First-principles data

Co6 Ga6 Y1 [Immm]; r²SCAN; ΔH_f -0.31 eV/atom
SmCoB5O10 [P21/c]; r2SCAN+U; mean combined spin moment of each Co atom and the polarization it induces 3 μB